## tetragonal B2IrN2RhY2 (space group P-4m2, No. 115), 193Ir Mössbauer resonance
DFT (r2SCAN) results
quadrupole splitting (Ir): 6.38 mm/s
field gradient Vzz (Ir): 41.4 ×10²¹ V/m²
field gradient's asymmetry (Ir): 0.00

## Ba4PtI4 (space group C2/m)
r2SCAN+rVV10 results
electrons per atom (filled shells, Ba 5p): 6.0
band centre from the valence band top (filled shells, Ba 5p): -14.72 eV
electrons per atom (filled shells, Pt 5d): 9.5
band centre from the valence band top (filled shells, Pt 5d): -3.08 eV
electrons per atom (filled shells, I 5p): 5.7
band centre from the valence band top (filled shells, I 5p): -4.72 eV